First-principles data

[r2SCAN+rVV10] In4Sb3Se in I4/mmm, (105) surface: surface energy = 0.55 J/m2
[DFT-r2SCAN] Cd2TeO5 in C2/c, (110) surface: surface energy = 0.93 J/m2
[DFT-r2SCAN] TiO2-II in Pbcn, (120)-oriented surface: surface energy = 1.17 J/m2; vs measured: TiO2 (rutile, P42/mnm): mean surface energy 2.2 J/m² (anhydrous surface)
[DFT-r2SCAN] TiW3 in Immm, (010)-oriented surface: surface energy = 3.12 J/m2
[DFT-r2SCAN] SrCaTiNbO6 in F-43m, (100)-oriented surface: surface energy = 1.22 J/m2
[DFT-r2SCAN] Ba2Sr2CaTi5O15 in Amm2, (120) surface: surface energy = 1.25 J/m2
[r2SCAN+rVV10] Cu4TiTe4 in I-42m, (114)-oriented surface (remark: may be polar): surface energy = 0.69 J/m2
[DFT-r2SCAN] CrAs in P6_3/mmc, (11-24)-oriented surface: surface energy = 1.30 J/m2
[DFT-r2SCAN] Y2CoRu3Si4 in P-4m2, (001)-oriented surface, no spin: surface energy = 1.69 J/m2
[DFT-r2SCAN] MgTeO4 in P2_1/c, (001)-oriented surface: surface energy = 1.16 J/m2
[DFT-r2SCAN] Na2Mn3O7 in P-1, (1-10)-oriented surface: surface energy = 0.64 J/m2
[DFT-r2SCAN] Pt4Cu3Ge in I4/mmm, (112)-oriented surface: surface energy = 1.70 J/m2
[DFT-r2SCAN] La6ZnSi2 in Immm, (101) surface: surface energy = 0.80 J/m2
[DFT-r2SCAN] In4GeS4 in Pa-3, (111)-oriented surface: surface energy = 0.58 J/m2
[DFT-r2SCAN] TbMnO3 in Pnma, (121)-oriented surface: surface energy = 1.31 J/m2
[r2SCAN+rVV10] K2MgZrMo4O16 in C2/m, (100)-oriented surface: surface energy = 0.28 J/m2
[DFT-r2SCAN] LaTaN3 in C2/m, (40-1)-oriented surface: surface energy = 1.21 J/m2
[r2SCAN+rVV10] ZnInAsTe in I2_12_12_1, (102)-oriented surface: surface energy = 0.57 J/m2
[DFT-r2SCAN] Ag2CdGeS4 in I-42m, (001)-oriented surface (remark: may be polar): surface energy = 1.10 J/m2
[DFT-r2SCAN] monoclinic Sr2ZnWO6, (010)-oriented surface: surface energy = 1.01 J/m2
[r2SCAN+rVV10] RbTbCdTe3 in Cmcm, (011)-oriented surface: surface energy = 0.42 J/m2
[DFT-r2SCAN] beta-ZrSi in Cmcm, (101) surface: surface energy = 1.63 J/m2
[DFT-r2SCAN] K2SiAs2 in Ibam, (010)-oriented surface: surface energy = 0.21 J/m2
[DFT-r2SCAN] Ba3IrO7 in P4/mbm, (301)-oriented surface: surface energy = 0.57 J/m2
[r2SCAN+rVV10] P4O7S in P-1, (1-10)-oriented surface: surface energy = 0.15 J/m2
[DFT-r2SCAN] YbHg2 in P6/mmm, (10-12)-oriented surface: surface energy = 0.77 J/m2
[r2SCAN+rVV10] Hf2CuGe4 in Cmcm, (131) surface: surface energy = 1.75 J/m2
[r2SCAN+rVV10] Ca3Bi2O in Cmcm, (021)-oriented surface: surface energy = 0.74 J/m2
[DFT-r2SCAN] TcCo2Ga4 in P4/mmm, (112)-oriented surface: surface energy = 1.41 J/m2
[r2SCAN+rVV10] Be2Sn2As3P in C2, (11-1)-oriented surface: surface energy = 1.00 J/m2
[DFT-r2SCAN] Ta2Ni9Cu in C2/m, (010)-oriented surface, no spin: surface energy = 2.55 J/m2
[DFT-r2SCAN] PrHg6 in P4/mmm, (112)-oriented surface: surface energy = 0.51 J/m2